compound	space group	case	functional	remark	result
GeAsO3	Fm-3m	-	SevenNet-l3i5 (machine-learned potential)	-	minimum optical phonon frequency ω_min at the Γ point (imaginary modes negative) -279.8 1/cm
ScInCu2O4	P2/m	-	LDA	-	minimum optical phonon frequency ω_min at the Γ point (imaginary modes negative) 28.64 1/cm
CdKSb	P4/nmm	-0.75% uniaxial strain along [110]	r²SCAN	doubtful	minimum optical phonon frequency ω_min at the Γ point (imaginary modes negative) 24.55 1/cm
ScInNP	P3m1	on the lattice of InScNAs	PET-OMat-S (machine-learned potential)	-	minimum optical phonon frequency ω_min at the Γ point (imaginary modes negative) 88.02 1/cm
ReSSe	P-6m2	-	PBE+D3(BJ)	-	minimum optical phonon frequency ω_min at the Γ point (imaginary modes negative) 28.77 1/cm
ZnAgMg2	Fm-3m	-	rev-vdW-DF2	doubtful	minimum optical phonon frequency ω_min at the Γ point (imaginary modes negative) 85.67 1/cm
AlNiAg	R3m	-	EAM (force field)	doubtful: it relaxed to a cell whose proportions differ from the given one's by over 8%	minimum optical phonon frequency ω_min at the Γ point (imaginary modes negative) 79.68 1/cm
SnGe2Si3N8	Pm	-	PBE	-	minimum optical phonon frequency ω_min at the Γ point (imaginary modes negative) 91.07 1/cm; relative permittivity εr (electronic contribution, averaged over directions) 5.032; orientationally averaged refractive index in the long-wavelength limit 2.243
wurtzite indium nitride	P63mc	-	PBE	-	minimum optical phonon frequency ω_min at the Γ point (imaginary modes negative) 83.78 1/cm
Sc2YN3	Immm	+1% uniaxial strain along [100], other dimensions held	PBEsol	-	minimum optical phonon frequency ω_min at the Γ point (imaginary modes negative) 125.3 1/cm
RuFe	P4/mmm	-	PBE	doubtful	minimum optical phonon frequency ω_min at the Γ point (imaginary modes negative) 110.1 1/cm
Al2AgCo	P4/mmm	-3% biaxial strain in the (001) plane	PBEsol	-	minimum optical phonon frequency ω_min at the Γ point (imaginary modes negative) 83.93 1/cm
Zr2HfPb3O9	Cmmm	-	SevenNet-0 (machine-learned potential)	-	minimum optical phonon frequency ω_min at the Γ point (imaginary modes negative) -132.3 1/cm
2H-tungsten diselenide	-	-3.6% uniaxial strain along [0001], other dimensions held	MACE-MPA-0+D3(BJ) (machine-learned potential)	-	minimum optical phonon frequency ω_min at the Γ point (imaginary modes negative) 18.68 1/cm
GeSi3	Pmn21	+3% biaxial strain in the (010) plane, other dimensions held	Tersoff (force field)	-	minimum optical phonon frequency ω_min at the Γ point (imaginary modes negative) 133.4 1/cm
InGaN2	P-4m2	at 1.5 GPa	LDA	-	minimum optical phonon frequency ω_min at the Γ point (imaginary modes negative) 146.3 1/cm